Simulation summary

r²SCAN gives a Ga atom (bonded to 5 O; 3.29 Å from the defect) at interstitial H (charge +1; as a hydroxyl; nearest metals Ga at 2.5 Å, In at 2.6 Å, Ga at 2.6 Å, In at 2.7 Å and In at 2.9 Å) in amorphous In-Ga mixed oxide with a molar In-to-Ga ratio of 1:2 (remark: not checked against measurements; a learned potential made the glass; without the cell's charged background, about 0.2 eV higher per unit of positive charge; with the core hole its sign may differ) a Ga 1s binding energy shift without final-state effects, relative to the Ga average in the defect-free film of -0.43 eV and an initial-state gallium 1s core-electron binding energy minus that of the same atom without the defect of 0.06 eV.

r²SCAN gives a Ga atom (bonded to 4 O; 2.61 Å from the defect) at interstitial H (charge -1; as a hydroxyl; nearest metals Zn at 2.4 Å, Ga at 2.6 Å, Zn at 2.6 Å, Ga at 2.6 Å and Zn at 3.0 Å) in amorphous Ga-Zn mixed oxide with a molar Ga-to-Zn ratio of 1:2 (remark: not checked against measurements; a learned potential made the glass; metals trap two of the electrons, and in HSE06 such forms are almost never as stable as charge +1; without the cell's charged background, about 0.2 eV higher per unit of positive charge; with the core hole its sign may differ) a Ga 1s binding energy shift without final-state effects, relative to the Ga average in the defect-free film of -0.12 eV and an initial-state gallium 1s core-electron binding energy minus that of the same atom without the defect of 0.08 eV.

r²SCAN predicts that a Ga atom (neighbours O at 1.75, 1.77 and 1.78 Å; nearest metal Ga at 3.07 Å; 2.72 Å from the defect) at an O vacancy (charge +2; the missing O was bonded to 1 Ga and 2 Zn; nearest metals Zn at 2.2 Å, Ga at 2.7 Å, Zn at 2.8 Å, Zn at 3.0 Å and Ga at 3.5 Å) in amorphous phase of InGaZnO4 (3 K/ps quench) (remark: not checked against measurements; a learned potential made the glass; includes a lasting rearrangement of the glass; without the cell's charged background, about 0.2 eV higher per unit of positive charge; with the core hole its sign may differ) has a Ga 1s binding energy shift without final-state effects, relative to the Ga average in the defect-free film of 1.06 eV and an initial-state gallium 1s core-electron binding energy minus that of the same atom without the defect of 1.57 eV.

r²SCAN predicts that a Ga atom (bonded to 4 O; 3.73 Å from the defect) at interstitial H (charge +1; as a hydroxyl; nearest metals Zn at 2.4 Å, Zn at 2.5 Å, Zn at 2.5 Å, Zn at 2.6 Å and Zn at 2.8 Å) in amorphous Ga-Zn oxide (Ga:Zn = 1:5) (remark: not checked against measurements; a learned potential made the glass; includes a lasting rearrangement of the glass; without the cell's charged background, about 0.2 eV higher per unit of positive charge; with the core hole its sign may differ) has a Ga 1s binding energy shift without final-state effects, relative to the Ga average in the defect-free film of 0.15 eV and an initial-state gallium 1s core-electron binding energy minus that of the same atom without the defect of -0.13 eV.

r²SCAN gives a Ga atom (bonded to 4 O; to 5 O without the defect; 3.93 Å from the defect) at interstitial H (charge -1; as H on metal; nearest metals In at 1.8 Å, Zn at 1.9 Å, Ga at 2.3 Å, In at 2.6 Å and In at 3.5 Å) in amorphous In-Ga-Zn oxide (In:Ga:Zn = 2:3:1) (remark: not checked against measurements; a learned potential made the glass; usually not the lowest form at this charge; includes a lasting rearrangement of the glass; without the cell's charged background, about 0.2 eV higher per unit of positive charge; with the core hole its sign may differ) a Ga 1s binding energy shift without final-state effects, relative to the Ga average in the defect-free film of 0.12 eV and an initial-state gallium 1s core-electron binding energy minus that of the same atom without the defect of 0.01 eV.

r²SCAN predicts that a Ga atom (bonded to 5 O; 2.63 Å from the defect) at an O vacancy holding one H (charge -1; as H on metal; the missing O was bonded to 1 In and 2 Ga; nearest metals Ga at 1.6 Å, In at 1.7 Å, Ga at 2.2 Å, Ga at 3.3 Å and In at 3.4 Å) in amorphous In-Ga mixed oxide with a molar In-to-Ga ratio of 1:5 (remark: not checked against measurements; a learned potential made the glass; metals trap two of the electrons, and in HSE06 such forms are almost never as stable as charge +1; includes a lasting rearrangement of the glass; without the cell's charged background, about 0.2 eV higher per unit of positive charge; with the core hole its sign may differ) has a Ga 1s binding energy shift without final-state effects, relative to the Ga average in the defect-free film of -0.15 eV and an initial-state gallium 1s core-electron binding energy minus that of the same atom without the defect of -0.15 eV.

r²SCAN predicts that a Ga atom (bonded to 4 O; 3.51 Å from the defect) at an O vacancy (charge 0; the missing O was bonded to 2 In and 2 Zn; nearest metals Zn at 1.6 Å, Zn at 1.7 Å, In at 2.0 Å, In at 2.3 Å and Ga at 3.3 Å) in amorphous In-Ga-Zn oxide (In:Ga:Zn = 5:1:3) (remark: not checked against measurements; a learned potential made the glass; the structure isn't a minimum in HSE06; with the core hole its sign may differ) has a Ga 1s binding energy shift without final-state effects, relative to the Ga average in the defect-free film of -0.07 eV and an initial-state gallium 1s core-electron binding energy minus that of the same atom without the defect of -0.02 eV.

r²SCAN gives a Ga atom (bonded to 4 O; 3.59 Å from the defect) at an O vacancy (charge 0; the missing O was bonded to 4 Zn; nearest metals Zn at 1.6 Å, Zn at 1.8 Å, Zn at 1.8 Å, Zn at 2.9 Å and Zn at 3.1 Å) in amorphous indium gallium zinc oxide with an atomic ratio of In:Ga:Zn = 1:3:6 (remark: not checked against measurements; a learned potential made the glass; with the core hole its sign may differ) a Ga 1s binding energy shift without final-state effects, relative to the Ga average in the defect-free film of 0.29 eV and an initial-state gallium 1s core-electron binding energy minus that of the same atom without the defect of -0.04 eV.

r²SCAN predicts that a Ga atom (bonded to 4 O; 3.17 Å from the defect) at an O vacancy with one H 3.5 Å away (charge -1; as H on metal; the missing O was bonded to 2 Ga and 1 Zn; the metals nearest to the vacant site are Ga at 1.3 Å, Ga at 1.8 Å, Zn at 2.1 Å, Ga at 3.2 Å and Ga at 3.5 Å) in amorphous Ga-Zn mixed oxide with a molar Ga-to-Zn ratio of 2:1 (remark: not checked against measurements; a learned potential made the glass; metals trap two of the electrons; without the cell's charged background, about 0.2 eV higher per unit of positive charge; with the core hole its sign may differ) has a Ga 1s binding energy shift without final-state effects, relative to the Ga average in the defect-free film of 0.19 eV and an initial-state gallium 1s core-electron binding energy minus that of the same atom without the defect of -0.14 eV.

r²SCAN gives a Ga atom (bonded to 6 O; to 5 O without the defect; 3.95 Å from the defect) at interstitial H (charge -1; as H on metal; nearest metals In at 1.8 Å, In at 2.2 Å, In at 2.5 Å, Ga at 3.0 Å and Ga at 3.2 Å) in amorphous In-Ga mixed oxide with a molar In-to-Ga ratio of 1:1 (remark: not checked against measurements; a learned potential made the glass; usually not the lowest form at this charge; without the cell's charged background, about 0.2 eV higher per unit of positive charge; with the core hole its sign may differ) a Ga 1s binding energy shift without final-state effects, relative to the Ga average in the defect-free film of -0.05 eV and an initial-state gallium 1s core-electron binding energy minus that of the same atom without the defect of -0.03 eV.

r²SCAN gives a Ga atom (bonded to 4 O; 3.68 Å from the defect) at interstitial H (charge -1; as H on metal; nearest metals Zn at 1.7 Å, Zn at 1.7 Å, Ga at 2.6 Å, Ga at 3.0 Å and Zn at 3.6 Å) in amorphous indium gallium zinc oxide with an atomic ratio of In:Ga:Zn = 1:3:2 (remark: not checked against measurements; a learned potential made the glass; usually not the lowest form at this charge; without the cell's charged background, about 0.2 eV higher per unit of positive charge; with the core hole its sign may differ) a Ga 1s binding energy shift without final-state effects, relative to the Ga average in the defect-free film of 0.04 eV and an initial-state gallium 1s core-electron binding energy minus that of the same atom without the defect of 0.04 eV.

r²SCAN gives a Ga atom (bonded to 4 O; 3.85 Å from the defect) at an O vacancy (charge 0; the missing O was bonded to 1 In, 1 Ga and 2 Zn; nearest metals Zn at 1.8 Å, In at 1.9 Å, Zn at 1.9 Å, Ga at 2.5 Å and Zn at 3.4 Å) in amorphous In-Ga-Zn oxide (In:Ga:Zn = 1:1:2) (remark: not checked against measurements; a learned potential made the glass; with the core hole its sign may differ) a Ga 1s binding energy shift without final-state effects, relative to the Ga average in the defect-free film of 0.04 eV and an initial-state gallium 1s core-electron binding energy minus that of the same atom without the defect of -0.01 eV.

r²SCAN gives a Ga atom (bonded to 4 O; 3.51 Å from the defect) at an O vacancy (charge +2; the missing O was bonded to 4 In; nearest metals In at 2.3 Å, In at 2.4 Å, In at 2.5 Å, In at 2.6 Å and Ga at 3.5 Å) in amorphous In-Ga-Zn oxide (In:Ga:Zn = 3:1:2) (remark: not checked against measurements; a learned potential made the glass; without the cell's charged background, about 0.2 eV higher per unit of positive charge; with the core hole its sign may differ) a Ga 1s binding energy shift without final-state effects, relative to the Ga average in the defect-free film of 0.22 eV and an initial-state gallium 1s core-electron binding energy minus that of the same atom without the defect of 0.21 eV.

r²SCAN predicts that a Ga atom (bonded to 4 O; 3.76 Å from the defect) at an O vacancy holding one H (charge +1; as H on metal; the missing O was bonded to 2 Ga and 1 Zn; nearest metals Ga at 1.7 Å, Ga at 2.2 Å, Zn at 2.7 Å, Ga at 2.9 Å and Ga at 3.5 Å) in amorphous In-Ga-Zn oxide (In:Ga:Zn = 1:4:1) (remark: not checked against measurements; a learned potential made the glass; without the cell's charged background, about 0.2 eV higher per unit of positive charge; with the core hole its sign may differ) has a Ga 1s binding energy shift without final-state effects, relative to the Ga average in the defect-free film of 0.20 eV and an initial-state gallium 1s core-electron binding energy minus that of the same atom without the defect of 0.03 eV.

r²SCAN predicts that a Ga atom (bonded to 4 O; 3.55 Å from the defect) at interstitial H (charge -1; as H on metal; nearest metals Ga at 1.6 Å, Ga at 2.0 Å, Ga at 3.1 Å, Ga at 3.6 Å and Ga at 3.6 Å) in amorphous Ga2O3 (remark: not checked against measurements; a learned potential made the glass; usually not the lowest form at this charge; without the cell's charged background, about 0.2 eV higher per unit of positive charge; with the core hole its sign may differ) has a Ga 1s binding energy shift without final-state effects, relative to the Ga average in the defect-free film of -0.07 eV and an initial-state gallium 1s core-electron binding energy minus that of the same atom without the defect of -0.50 eV.

r²SCAN gives a Ga atom (bonded to 5 O; 4.00 Å from the defect) at an O vacancy (charge 0; the missing O was bonded to 1 In and 2 Ga; nearest metals In at 1.8 Å, Ga at 1.8 Å, Ga at 2.7 Å, Ga at 3.0 Å and In at 3.6 Å) in amorphous In-Ga oxide (In:Ga = 2:1) (remark: not checked against measurements; a learned potential made the glass; the structure isn't a minimum in HSE06; it may ionize in a larger cell; with the core hole its sign may differ) a Ga 1s binding energy shift without final-state effects, relative to the Ga average in the defect-free film of 0.01 eV and an initial-state gallium 1s core-electron binding energy minus that of the same atom without the defect of -0.04 eV.